Relaxed structures from a DFT study of these cases:
- C on N's site with added H near the interface of Al2O3 on GaN(0001)
- C on N's site near the interface of Al2O3 on GaN(0001)

They can include metastable forms and reference structures, such as a clean host or a free molecule. Learned potentials proposed many of the starting structures, and made any amorphous part.

A periodic cell (Al52CGa75H5N74O79, charge +2), relaxed in r2SCAN:
286
Lattice="11.4785 0 0 -0.4415 11.47 0 -0.3313 -0.3754 23.6772" pbc="T T T"
N 7.851 5.498 0.039
N 0.788 10.088 0.038
N 8.731 2.457 0.104
N 2.52 4.007 0.078
N 10.943 4.787 0.12
N 6.532 0.174 0.224
N 0.33 1.686 0.185
N 4.745 6.266 0.157
N 6.96 8.555 0.15
N 3.9 9.369 0.182
N 1.678 7.062 0.252
N 10.037 7.834 0.294
N 9.149 10.889 0.284
Ga 5.151 1.483 0.657
Ga 2.152 2.194 0.683
Ga 10.466 3.006 0.747
Ga 7.347 3.738 0.654
Ga 4.31 4.472 0.728
Ga 2.538 10.628 0.729
Ga 8.292 0.731 0.834
Ga 1.214 5.243 0.782
Ga 9.563 6.007 0.786
Ga 6.547 6.753 0.756
Ga 3.481 7.577 0.793
Ga 0.334 8.36 0.819
Ga 5.665 9.83 0.809
Ga 10.96 11.336 0.787
Ga 8.678 9.086 0.877
N 5.178 1.438 2.659
N 2.106 2.202 2.668
N 10.494 2.966 2.711
N 7.393 3.725 2.666
N 4.314 4.494 2.7
N 1.222 5.263 2.748
N 9.6 6.014 2.747
N 6.524 6.791 2.725
N 3.441 7.568 2.739
N 2.533 10.623 2.705
N 10.951 11.374 2.74
N 8.282 0.685 2.767
N 0.348 8.329 2.765
N 8.721 9.089 2.808
N 5.648 9.855 2.753
Ga 3.426 0.935 3.331
Ga 0.35 1.696 3.346
Ga 8.716 2.474 3.349
Ga 5.641 3.207 3.308
Ga 2.559 3.973 3.32
Ga 10.93 4.745 3.332
Ga 7.824 5.495 3.339
Ga 4.761 6.277 3.339
Ga 3.87 9.364 3.347
Ga 6.503 0.182 3.352
Ga 1.681 7.053 3.354
Ga 10.054 7.799 3.376
Ga 6.954 8.569 3.393
Ga 0.792 10.109 3.393
Ga 9.176 10.882 3.386
N 6.505 0.175 5.307
N 3.41 0.942 5.301
N 0.345 1.693 5.317
N 8.697 2.427 5.311
N 5.661 3.198 5.278
N 2.609 3.964 5.281
N 10.679 4.669 5.285
N 7.78 5.511 5.298
N 4.741 6.295 5.308
N 1.705 7.096 5.301
N 10.058 7.794 5.338
N 6.964 8.588 5.344
N 3.876 9.391 5.308
N 0.78 10.094 5.346
N 9.183 10.877 5.343
Ga 5.178 1.435 5.943
Ga 7.406 3.721 5.948
Ga 4.394 4.479 5.919
H -0.054 4.923 5.928
Ga 6.504 6.807 5.95
Ga 11.39 -0.096 5.99
Ga 8.266 0.654 5.96
Ga 2.096 2.207 5.98
Ga 10.436 2.861 5.991
Ga 9.487 6.062 5.973
Ga 3.476 7.635 5.95
Ga 0.337 8.31 5.994
Ga 8.744 9.093 5.971
Ga 5.641 9.877 5.956
Ga 2.535 10.637 5.971
Ga 1.71 5.397 6.112
N -0.071 -0.105 7.948
N 8.29 0.651 7.913
N 5.174 1.444 7.892
N 2.099 2.196 7.941
N 10.493 2.915 7.939
N 7.418 3.727 7.898
N 4.332 4.504 7.867
N 9.584 6.014 7.912
N 6.542 6.812 7.894
N 3.447 7.6 7.9
N 0.35 8.307 7.945
N 8.774 9.079 7.922
N 5.641 9.881 7.903
N 2.534 10.628 7.923
C 1.22 5.264 7.957
Ga 5.651 3.216 8.52
Ga 4.775 6.303 8.504
Ga 6.987 8.611 8.526
Ga 6.517 0.192 8.567
Ga 3.435 0.919 8.601
Ga 0.348 1.659 8.649
Ga 8.726 2.425 8.563
Ga 2.607 3.951 8.6
Ga 10.903 4.723 8.577
Ga 7.832 5.514 8.578
Ga 1.708 7.07 8.629
Ga 10.072 7.77 8.602
Ga 3.883 9.374 8.558
Ga 0.797 10.08 8.631
Ga 9.198 10.866 8.589
N 5.636 3.252 10.432
N 4.784 6.321 10.418
N 6.992 8.666 10.45
N 6.489 0.248 10.503
N 3.401 0.923 10.543
N 8.738 2.439 10.49
N 2.619 3.964 10.537
N 7.812 5.528 10.527
N 10.074 7.743 10.546
N 3.859 9.379 10.486
N 9.222 10.88 10.527
N 0.349 1.632 10.633
N 10.865 4.733 10.556
N 1.71 7.043 10.595
N 0.804 10.015 10.584
Ga 1.214 5.218 11.011
Ga 7.396 3.718 11.071
Ga 4.389 4.561 11.102
Ga 6.514 6.872 11.094
Ga 3.496 7.594 11.119
Ga 8.774 9.106 11.112
Ga 5.637 9.924 11.084
Ga 8.279 0.661 11.2
Ga 5.15 1.521 11.184
Ga 2.122 2.205 11.242
Ga 10.471 2.926 11.167
Ga 2.536 10.608 11.231
Ga 9.534 6.014 11.301
Ga 0.333 8.24 11.29
Ga -0.515 11.271 11.322
H 8.308 0.574 12.727
O 1.094 5.034 12.837
O 6.596 7.397 12.843
O 4.79 1.949 12.938
O 7.318 3.36 12.879
O 4.796 4.791 12.923
O 3.899 7.513 12.903
O 9.084 8.963 12.928
O 5.336 10.006 12.887
O 1.827 2.456 13.062
O 10.389 3.003 13.088
O 9.036 6.129 13.141
O -0.243 10.713 13.1
O 2.557 10.836 13.095
O 0.226 7.855 13.174
Al 8.152 7.677 13.689
Al 5.603 3.31 13.762
Al 0.496 3.605 13.812
Al 5.308 8.393 13.831
Al 8.721 2.905 13.906
Al 4.041 6.07 13.935
Al 0.843 6.381 13.953
Al 4.163 10.902 13.955
Al 10.572 9.206 14.098
Al 1.133 11.146 14.329
Al 2.829 2.408 14.553
O 8.651 1.327 14.75
O -0.285 5.227 14.83
O 2.437 6.196 14.76
Al 9.343 5.736 14.93
O 6.969 8.631 14.863
O 5.533 0.488 15.01
O 4.116 3.606 14.991
O 4.256 9.43 14.982
O 5.091 6.866 15.074
O 9.646 7.629 15.103
O 3.044 0.741 15.214
O 0.416 0.788 15.192
O 6.657 2.984 15.229
O 8.978 4.02 15.197
O 0.706 9.623 15.235
O 9.439 10.252 15.226
Al 10.141 0.509 15.385
O 1.353 3.154 15.372
Al 7.025 1.177 15.601
O 7.534 5.952 15.652
Al 7.957 9.651 15.958
Al 6.507 7.326 16.144
Al 7.457 4.232 16.296
Al 4.501 0.848 16.506
Al 2.428 6.506 16.509
Al -0.147 5.082 16.64
O 7.251 11.106 16.57
Al 0.615 1.991 16.652
Al 4.336 3.973 16.726
Al 4.075 9.17 16.673
O 10.316 1.467 16.848
O 2.596 8.227 16.85
O 0.742 6.539 16.866
Al 0.973 9.085 16.893
O 9.736 5.83 16.963
Al 9.617 7.614 17.032
O 7.968 8.277 17.091
O 6.141 1.454 17.212
O 3.8 2.376 17.266
O 5.912 4.539 17.363
O 3.215 5.219 17.418
O 5.329 8.065 17.36
O 10.759 8.91 17.437
O 0.006 3.579 17.522
O 3.974 10.766 17.467
O 8.493 3.832 17.781
Al 9.534 2.465 18.042
Al 7.132 0.379 18.09
O 1.512 1.409 18.131
O 1.549 9.856 18.475
Al 9.052 5.369 18.703
O 8.479 1.195 18.775
Al 3.266 2.318 18.95
O 9.69 7.223 19.007
Al 5.065 7.683 19.072
Al 10.266 9.319 19.115
Al 1.526 -0.02 19.207
Al 5.879 4.642 19.19
O 5.898 10.8 19.26
O -0.636 11.033 19.305
Al 0.299 3.475 19.392
O 2.124 3.683 19.368
Al 2.914 5.327 19.374
O 4.636 6.017 19.432
O 3.74 8.819 19.439
O 8.677 10.13 19.369
Al 4.085 10.661 19.365
O 10.551 2.206 19.506
O 10.689 4.962 19.478
O 1.657 6.648 19.451
O 3.385 0.609 19.608
Al 9.855 0.508 19.684
O 4.792 3.274 19.659
O 7.52 5.215 19.705
Al 1.934 8.451 19.651
Al -0.206 6.675 19.826
O 6.495 8.097 19.942
Al 7.105 9.693 19.868
O 0.102 8.514 20.085
O 1.57 -0.279 21.142
O 6.715 2.078 21.346
O 0.523 3.616 21.322
O 3.026 5.147 21.306
O 3.973 10.63 21.332
O 9.319 0.635 21.42
Al 5.224 2.938 21.526
O 5.794 4.765 21.532
O 2.029 8.647 21.476
O 3.4 2.29 21.563
O 8.946 3.859 21.582
Al 7.589 5.132 21.632
O 10.784 6.328 21.571
O 7.23 9.762 21.642
Al 3.157 0.462 21.663
O 8.014 6.919 21.732
O 4.826 7.646 21.748
O 10.019 9.266 21.752
Al 0.465 9.591 21.756
Al 8.335 2.133 21.884
Al 2.225 3.645 21.851
Al 10.594 4.524 21.897
Al 6.626 8.071 21.879
Al 4.471 5.899 21.962
Al 3.658 9.007 21.995
Al 9.62 7.53 22.139
Al 8.756 10.48 22.136
H -0.022 1.286 22.84
H 6.233 -0.229 22.879
H 1.34 6.712 22.908
N 3.084 0.512 23.651
N 5.255 2.862 23.65

A periodic cell (Al52CGa75H5N74O79), relaxed in r2SCAN:
286
Lattice="11.4785 0 0 -0.4415 11.47 0 -0.3313 -0.3754 23.6772" pbc="T T T"
N 7.853 5.498 0.03
N 0.789 10.088 0.033
N 8.733 2.454 0.098
N 2.52 4.007 0.083
N 10.946 4.786 0.12
N 6.961 8.555 0.146
N 6.534 0.173 0.222
N 0.334 1.685 0.182
N 4.745 6.266 0.156
N 3.902 9.368 0.184
N 1.679 7.061 0.251
N 10.04 7.835 0.286
N 9.152 10.888 0.28
Ga 5.154 1.483 0.666
Ga 2.154 2.193 0.698
Ga 7.35 3.737 0.662
Ga 4.313 4.471 0.74
Ga 2.54 10.628 0.739
Ga 8.294 0.729 0.841
Ga 10.467 3.002 0.751
Ga 1.216 5.243 0.797
Ga 9.564 6.008 0.789
Ga 6.549 6.753 0.763
Ga 3.482 7.575 0.805
Ga 0.336 8.359 0.828
Ga 5.667 9.829 0.819
Ga 10.962 11.336 0.795
Ga 8.68 9.084 0.883
N 5.179 1.44 2.656
N 2.107 2.205 2.669
N 10.492 2.962 2.703
N 7.393 3.727 2.662
N 4.312 4.495 2.701
N 9.595 6.019 2.739
N 6.522 6.792 2.722
N 3.439 7.568 2.741
N 2.534 10.626 2.704
N 10.952 11.376 2.738
N 8.282 0.685 2.766
N 1.217 5.264 2.751
N 0.349 8.33 2.765
N 8.721 9.09 2.806
N 5.648 9.855 2.753
Ga 3.427 0.939 3.344
Ga 5.64 3.211 3.319
Ga 2.556 3.978 3.34
Ga 10.919 4.744 3.33
Ga 7.821 5.498 3.35
Ga 6.502 0.184 3.362
Ga 0.35 1.699 3.356
Ga 8.714 2.475 3.358
Ga 4.758 6.278 3.352
Ga 1.678 7.053 3.373
Ga 10.055 7.8 3.387
Ga 6.953 8.57 3.403
Ga 3.869 9.365 3.359
Ga 0.792 10.112 3.404
Ga 9.176 10.884 3.396
N 6.508 0.175 5.309
N 3.414 0.943 5.302
N 0.347 1.698 5.316
N 8.7 2.429 5.311
N 5.664 3.198 5.278
N 2.606 3.97 5.287
N 10.663 4.666 5.267
N 7.782 5.513 5.3
N 4.743 6.295 5.309
N 1.709 7.095 5.309
N 10.062 7.795 5.34
N 6.966 8.588 5.346
N 3.879 9.392 5.309
N 0.783 10.098 5.346
N 9.186 10.878 5.344
H -0.017 4.92 5.838
Ga 4.396 4.476 5.934
Ga -0.084 -0.091 5.999
Ga 8.268 0.655 5.968
Ga 5.181 1.435 5.955
Ga 2.102 2.21 5.995
Ga 10.44 2.866 6
Ga 7.408 3.721 5.958
Ga 9.492 6.061 5.986
Ga 6.504 6.805 5.961
Ga 3.479 7.636 5.962
Ga 0.344 8.314 6.01
Ga 8.747 9.093 5.98
Ga 5.643 9.877 5.966
Ga 2.539 10.639 5.982
Ga 1.726 5.404 6.159
N 8.289 0.658 7.917
N 5.18 1.443 7.899
N 2.11 2.176 7.945
N 10.495 2.929 7.94
N 7.42 3.73 7.904
N 4.343 4.496 7.873
N 9.572 6.024 7.916
N 6.53 6.814 7.9
N 3.441 7.599 7.905
N 8.765 9.088 7.926
N 5.639 9.883 7.909
N 2.538 10.625 7.927
N -0.076 -0.088 7.95
C 1.237 5.264 7.989
N 0.342 8.339 7.951
Ga 5.646 3.223 8.518
Ga 4.757 6.297 8.499
Ga 6.979 8.613 8.522
Ga 6.514 0.198 8.566
Ga 3.429 0.922 8.595
Ga 0.353 1.676 8.636
Ga 8.73 2.439 8.558
Ga 2.577 3.963 8.581
Ga 10.913 4.751 8.557
Ga 7.826 5.522 8.572
Ga 1.671 7.07 8.613
Ga 10.07 7.782 8.591
Ga 3.872 9.371 8.555
Ga 0.79 10.095 8.622
Ga 9.197 10.877 8.583
N 5.639 3.251 10.441
N 4.777 6.32 10.421
N 6.491 0.248 10.511
N 3.404 0.922 10.55
N 8.739 2.446 10.492
N 2.619 3.961 10.548
N 7.809 5.531 10.53
N 10.072 7.752 10.546
N 6.991 8.664 10.453
N 3.859 9.379 10.493
N 9.22 10.886 10.529
N 0.35 1.641 10.633
N 10.864 4.742 10.556
N 1.702 7.049 10.604
N 0.803 10.027 10.586
Ga 1.224 5.216 10.986
Ga 10.476 2.934 11.144
Ga 7.396 3.717 11.063
Ga 4.384 4.554 11.086
Ga 6.508 6.868 11.078
Ga 3.491 7.591 11.105
Ga 8.777 9.108 11.095
Ga 5.638 9.922 11.069
Ga 8.283 0.664 11.188
Ga 5.151 1.52 11.178
Ga 2.13 2.209 11.226
Ga 2.54 10.613 11.218
Ga 9.537 6.015 11.276
Ga 0.339 8.246 11.269
Ga -0.51 11.278 11.303
H 8.315 0.599 12.722
O 1.093 5.028 12.831
O 6.586 7.389 12.841
O 7.32 3.369 12.887
O 4.787 4.785 12.927
O 3.89 7.511 12.904
O 9.075 8.97 12.927
O 5.346 9.998 12.886
O 4.801 1.936 12.952
O 1.829 2.445 13.066
O 10.393 3 13.088
O 9.031 6.135 13.138
O -0.248 10.718 13.1
O 2.561 10.844 13.104
O 0.218 7.865 13.18
Al 8.145 7.678 13.666
Al 5.605 3.312 13.75
Al 0.504 3.594 13.791
Al 5.3 8.383 13.814
Al 8.732 2.903 13.89
Al 4.029 6.067 13.928
Al 0.835 6.379 13.929
Al 4.175 10.893 13.938
Al 10.571 9.211 14.073
Al 1.132 11.156 14.31
Al 2.829 2.414 14.55
O 8.646 1.335 14.761
O -0.296 5.242 14.827
O 2.422 6.2 14.762
Al 9.336 5.738 14.913
O 6.965 8.622 14.862
O 5.525 0.473 15.02
O 4.109 3.61 15
O 4.252 9.422 14.977
O 5.08 6.856 15.076
O 9.641 7.626 15.108
O 0.408 0.798 15.175
O 3.028 0.76 15.239
O 6.639 2.983 15.24
O 8.975 4.017 15.192
O 0.713 9.645 15.241
O 9.44 10.247 15.225
Al 10.137 0.504 15.373
O 1.343 3.164 15.375
Al 7.015 1.179 15.597
O 7.528 5.943 15.661
Al 7.956 9.643 15.95
Al 6.5 7.319 16.133
Al 7.459 4.224 16.296
Al 4.489 0.845 16.504
Al 2.415 6.492 16.511
Al 0.613 1.975 16.639
Al -0.164 5.056 16.627
O 7.247 11.097 16.565
Al 4.345 3.971 16.728
Al 4.065 9.16 16.664
O 10.319 1.428 16.855
O 0.746 6.478 16.921
O 2.578 8.219 16.85
Al 0.977 9.119 16.894
O 9.729 5.826 16.969
Al 9.619 7.611 17.019
O 7.969 8.275 17.092
O 6.137 1.443 17.215
O 3.807 2.377 17.281
O 5.919 4.532 17.376
O 3.231 5.221 17.42
O 5.324 8.061 17.356
O 10.771 8.9 17.438
O -0.038 3.548 17.517
O 3.967 10.756 17.463
O 8.497 3.821 17.781
Al 9.559 2.464 18.032
Al 7.139 0.374 18.084
O 1.503 1.4 18.123
O 1.555 9.865 18.48
Al 9.056 5.364 18.699
O 8.485 1.195 18.767
Al 3.284 2.325 18.965
O 9.695 7.229 19.011
Al 5.065 7.681 19.068
Al 10.262 9.301 19.118
Al 1.522 -0.016 19.212
Al 5.885 4.642 19.203
O 2.121 3.683 19.346
O 5.898 10.799 19.255
O -0.638 11.02 19.31
Al 0.3 3.47 19.391
Al 2.92 5.323 19.372
O 4.64 6.017 19.433
O 3.741 8.817 19.43
O 8.673 10.125 19.353
Al 4.083 10.659 19.359
O 10.557 2.196 19.513
O 10.697 4.96 19.466
O 1.67 6.647 19.467
O 3.387 0.611 19.604
Al 9.854 0.501 19.678
O 4.793 3.277 19.67
O 7.529 5.214 19.707
Al 1.938 8.45 19.652
Al -0.197 6.669 19.817
O 6.495 8.095 19.938
Al 7.105 9.689 19.863
O 0.111 8.508 20.082
O 1.571 -0.275 21.14
O 6.722 2.086 21.335
O 0.53 3.621 21.317
O 3.035 5.136 21.303
O 3.972 10.629 21.326
O 9.315 0.628 21.412
Al 5.229 2.94 21.547
O 5.799 4.771 21.526
O 2.034 8.655 21.474
O 3.394 2.29 21.555
O 8.954 3.858 21.579
Al 7.596 5.133 21.644
O 10.785 6.323 21.563
O 7.234 9.761 21.635
Al 3.157 0.462 21.674
O 8.017 6.922 21.725
O 4.825 7.647 21.742
O 10.019 9.265 21.737
Al 0.469 9.593 21.762
Al 8.338 2.132 21.887
Al 2.227 3.645 21.87
Al 10.6 4.522 21.909
Al 6.627 8.071 21.885
Al 4.472 5.899 21.969
Al 3.661 9.009 22.006
Al 9.625 7.529 22.137
Al 8.757 10.478 22.139
H -0.013 1.283 22.838
H 6.236 -0.231 22.878
H 1.34 6.709 22.908
N 3.086 0.512 23.649
N 5.255 2.864 23.642

A periodic cell (Al52CGa75H5N74O79), relaxed in r2SCAN:
286
Lattice="11.4785 0 0 -0.4415 11.47 0 -0.3313 -0.3754 23.6772" pbc="T T T"
N 7.861 5.498 0.032
N 0.793 10.089 0.03
N 8.741 2.457 0.104
N 2.526 4.006 0.079
N 10.954 4.787 0.118
N 6.964 8.554 0.146
N 6.541 0.173 0.226
N 0.338 1.687 0.184
N 4.749 6.264 0.163
N 1.685 7.063 0.245
N 3.906 9.366 0.184
N 10.045 7.834 0.286
N 9.156 10.888 0.281
Ga 5.162 1.484 0.668
Ga 2.159 2.194 0.7
Ga 7.357 3.738 0.669
Ga 4.314 4.469 0.749
Ga 2.545 10.627 0.74
Ga 8.302 0.733 0.847
Ga 10.476 3.009 0.762
Ga 1.224 5.244 0.798
Ga 9.576 6.005 0.798
Ga 6.556 6.75 0.768
Ga 3.482 7.573 0.813
Ga 0.342 8.358 0.827
Ga 5.671 9.828 0.823
Ga 10.967 11.338 0.794
Ga 8.685 9.083 0.884
N 5.19 1.442 2.657
N 2.116 2.201 2.668
N 10.506 2.971 2.711
N 7.401 3.729 2.667
N 4.312 4.491 2.71
N 1.231 5.264 2.736
N 9.614 6.017 2.744
N 6.533 6.788 2.727
N 3.441 7.563 2.747
N 2.543 10.622 2.702
N 10.958 11.376 2.735
N 8.292 0.692 2.772
N 0.356 8.333 2.759
N 8.727 9.091 2.805
N 5.653 9.855 2.757
Ga 3.437 0.934 3.334
Ga 5.647 3.215 3.325
Ga 6.513 0.185 3.362
Ga 0.356 1.699 3.353
Ga 8.732 2.485 3.364
Ga 2.551 3.978 3.357
Ga 10.944 4.75 3.38
Ga 7.844 5.5 3.356
Ga 4.765 6.276 3.352
Ga 1.675 7.046 3.388
Ga 10.064 7.802 3.388
Ga 6.961 8.568 3.402
Ga 3.873 9.357 3.366
Ga 0.799 10.112 3.399
Ga 9.184 10.884 3.395
N 6.526 0.178 5.311
N 3.434 0.928 5.296
N 0.352 1.692 5.314
N 8.747 2.465 5.318
N 5.656 3.218 5.288
N 2.551 3.977 5.313
N 10.938 4.747 5.321
N 7.85 5.515 5.305
N 4.763 6.291 5.308
N 1.667 7.05 5.323
N 10.069 7.805 5.337
N 6.973 8.586 5.343
N 3.874 9.355 5.316
N 0.789 10.108 5.341
N 9.192 10.879 5.342
Ga 5.196 1.441 5.941
Ga 2.112 2.187 5.949
Ga 7.42 3.735 5.945
Ga 4.333 4.498 5.901
Ga 6.537 6.794 5.946
Ga 3.428 7.567 5.949
Ga -0.082 -0.085 5.99
Ga 8.296 0.678 5.956
Ga 10.514 2.968 5.977
Ga 1.215 5.271 6.014
Ga 9.615 6.02 5.966
Ga 0.352 8.32 5.99
Ga 8.754 9.088 5.972
Ga 5.64 9.866 5.954
Ga 2.551 10.621 5.971
N -0.067 -0.084 7.947
N 8.298 0.66 7.908
N 5.188 1.44 7.89
N 2.122 2.171 7.945
N 10.504 2.932 7.936
N 7.429 3.733 7.895
N 4.354 4.497 7.876
N 9.581 6.025 7.914
N 6.539 6.814 7.889
N 3.443 7.596 7.897
N 0.347 8.345 7.942
N 8.773 9.089 7.922
N 5.643 9.881 7.901
N 2.543 10.624 7.921
C 1.204 5.274 8.015
Ga 2.561 3.993 8.3
Ga 6.526 0.193 8.547
Ga 8.742 2.438 8.537
Ga 5.664 3.215 8.491
Ga 4.766 6.315 8.473
Ga 6.988 8.615 8.505
Ga 3.877 9.365 8.537
Ga 3.446 0.913 8.58
Ga 0.347 1.68 8.621
Ga 10.893 4.745 8.568
Ga 7.837 5.528 8.553
Ga 1.681 7.07 8.572
Ga 10.078 7.781 8.579
Ga 0.794 10.095 8.611
Ga 9.203 10.877 8.57
N 5.668 3.241 10.416
N 4.797 6.346 10.399
N 7.001 8.675 10.44
N 6.497 0.246 10.495
N 3.418 0.908 10.538
N 8.749 2.437 10.479
N 7.806 5.534 10.521
N 10.075 7.751 10.543
N 3.866 9.373 10.482
N 9.223 10.885 10.52
N 0.344 1.634 10.628
N 10.826 4.735 10.568
N 1.702 7.069 10.588
N 0.807 10.033 10.582
N 2.646 3.991 10.906
Ga 1.145 5.279 10.938
Ga 7.424 3.712 11.051
Ga 4.513 4.593 11.056
Ga 6.528 6.891 11.065
Ga 3.492 7.592 11.094
Ga 8.783 9.11 11.087
Ga 5.643 9.924 11.057
Ga 8.285 0.66 11.178
Ga 5.166 1.516 11.164
Ga 2.109 2.103 11.242
Ga 10.471 2.925 11.152
Ga 2.55 10.594 11.212
Ga 9.521 6.024 11.282
Ga 0.337 8.257 11.264
Ga -0.517 11.266 11.299
H 2.604 4.066 11.936
H 8.314 0.598 12.711
O 1.046 5.039 12.815
O 6.59 7.399 12.833
O 4.816 1.931 12.929
O 7.32 3.367 12.875
O 4.807 4.789 12.926
O 3.897 7.512 12.892
O 9.078 8.974 12.922
O 5.346 10.004 12.875
O 1.812 2.434 13.085
O 10.38 2.989 13.091
O 9.024 6.137 13.142
O -0.249 10.722 13.098
O 2.56 10.853 13.098
O 0.218 7.87 13.178
Al 5.603 3.302 13.745
Al 8.147 7.685 13.666
Al 0.47 3.608 13.804
Al 5.305 8.39 13.807
Al 8.717 2.9 13.893
Al 4.04 6.075 13.921
Al 0.825 6.383 13.931
Al 4.177 10.897 13.929
Al 10.57 9.213 14.074
Al 1.128 11.158 14.314
Al 2.796 2.413 14.586
O 2.424 6.191 14.744
O 8.635 1.33 14.757
O -0.304 5.234 14.826
Al 9.327 5.739 14.92
O 6.966 8.626 14.858
O 5.513 0.481 15.017
O 4.098 3.599 14.992
O 4.254 9.426 14.969
O 5.083 6.865 15.071
O 9.64 7.628 15.107
O 0.4 0.801 15.176
O 3.013 0.758 15.248
O 6.637 2.982 15.232
O 8.968 4.016 15.19
O 0.709 9.647 15.238
O 9.436 10.248 15.222
Al 10.129 0.505 15.371
O 1.32 3.174 15.385
Al 7.007 1.175 15.598
O 7.523 5.943 15.662
Al 7.955 9.645 15.951
Al 6.501 7.323 16.134
Al 7.453 4.223 16.297
Al 4.482 0.843 16.507
Al 2.416 6.493 16.496
Al 0.597 1.971 16.649
Al -0.166 5.054 16.63
O 7.24 11.097 16.563
Al 4.341 3.969 16.724
Al 4.066 9.16 16.658
O 2.578 8.22 16.834
O 10.304 1.43 16.854
O 0.745 6.481 16.896
Al 0.976 9.117 16.892
O 9.727 5.827 16.963
Al 9.619 7.612 17.023
O 7.967 8.274 17.089
O 6.132 1.443 17.214
O 3.8 2.377 17.28
O 5.915 4.527 17.372
O 3.228 5.222 17.407
O 5.324 8.062 17.351
O 10.769 8.902 17.436
O -0.047 3.546 17.52
O 3.967 10.753 17.459
O 8.493 3.823 17.779
Al 9.553 2.466 18.037
Al 7.136 0.375 18.086
O 1.491 1.394 18.119
O 1.554 9.862 18.476
Al 9.054 5.365 18.699
O 8.481 1.196 18.769
Al 3.298 2.33 18.975
O 9.693 7.229 19.004
Al 5.065 7.681 19.065
Al 10.261 9.303 19.119
Al 1.522 -0.017 19.21
Al 5.886 4.643 19.203
O 2.124 3.684 19.338
O 8.67 10.125 19.346
O 5.896 10.797 19.254
O -0.639 11.02 19.312
Al 0.3 3.47 19.394
Al 2.919 5.326 19.37
O 4.64 6.015 19.419
O 3.739 8.815 19.423
Al 4.081 10.656 19.359
O 10.554 2.196 19.514
O 10.699 4.963 19.456
O 1.668 6.647 19.457
O 3.388 0.61 19.595
Al 9.852 0.501 19.68
O 4.802 3.274 19.669
O 7.529 5.215 19.705
Al 1.937 8.45 19.651
Al -0.199 6.67 19.817
O 6.494 8.096 19.935
Al 7.104 9.69 19.865
O 0.111 8.507 20.078
O 1.575 -0.276 21.137
O 6.727 2.087 21.338
O 0.534 3.626 21.311
O 3.039 5.137 21.299
O 3.97 10.625 21.321
O 9.315 0.627 21.412
O 3.397 2.289 21.546
O 5.801 4.774 21.525
O 2.035 8.653 21.47
Al 5.236 2.941 21.555
O 8.958 3.859 21.576
Al 7.599 5.133 21.65
O 10.783 6.322 21.558
O 7.235 9.76 21.634
Al 3.159 0.46 21.677
O 8.019 6.923 21.722
O 4.825 7.644 21.739
O 10.019 9.264 21.733
Al 0.471 9.594 21.763
Al 8.343 2.133 21.893
Al 2.231 3.646 21.871
Al 10.603 4.522 21.915
Al 6.628 8.069 21.887
Al 4.473 5.897 21.979
Al 3.661 9.006 22.009
Al 9.626 7.528 22.14
Al 8.758 10.478 22.143
H -0.012 1.29 22.839
H 6.245 -0.232 22.882
H 1.35 6.714 22.901
N 3.093 0.512 23.648
N 5.26 2.866 23.643
